Calculated properties

- Ca3GeN3 [R-3, rhombohedral], evaluated at temperature T = 600 K: r2SCAN frequency at 50% cumulative lattice thermal conductivity 71 cm-1, frequency at 90% cumulative lattice thermal conductivity 191 cm-1
- AlSiCN [P3m1, trigonal], evaluated at temperature T = 600 K: r2SCAN κph ∥ a 120 W/(m·K), lattice thermal conductivity along the b axis 120 W/(m·K), κ_lat (c axis) 84 W/(m·K)
- SrBi2Se4 [R-3m, rhombohedral]: r²SCAN+rVV10 mean Sr on-site force constant 85 N/m, mean Bi on-site force constant 85 N/m, mean Se on-site force constant 74 N/m
- Sr3Hf2O7 [Ccce, orthorhombic]: r2SCAN E_f -3.53 eV atom⁻¹
- SmPO4 [P21/c]: r2SCAN root-mean-square displacement of samarium atoms along a at 298 K 0.068 angstrom, u_rms(Sm) along b at 298 K 0.064 angstrom, √⟨u_c²⟩ of Sm at 298 K 0.066 angstrom, root-mean-square displacement of phosphorus atoms along a at 298 K 0.059 angstrom, u_rms(P) along b at 298 K 0.062 angstrom, √⟨u_c²⟩ of P at 298 K 0.062 angstrom
- BiCuOS [C2221, orthorhombic]: r2SCAN Psp 0.0 μC cm⁻²
- CdSiN2 [Pna21]: r2SCAN elastic constant C11 307 GPa, elastic constant C12 145 GPa, elastic constant C13 88.3 GPa, elastic constant C22 311 GPa, elastic constant C23 133 GPa, elastic constant C33 372 GPa
- ZnAl2B28 [P1, triclinic]: HSE06+SOC undoped thermopower at 600 K with ∇T along the direction of best electrical conduction -90 uV/K, undoped thermopower at 900 K with ∇T along the direction of best electrical conduction -82 uV/K, thermoelectric power of the undoped crystal along its second-best conducting axis at 600 K -254 uV/K, thermoelectric power of the undoped crystal along its second-best conducting axis at 900 K -223 uV/K, thermopower S at 600 K (undoped, direction of third-highest electrical conductivity) 63 uV/K, thermopower S at 900 K (undoped, direction of third-highest electrical conductivity) 78 uV/K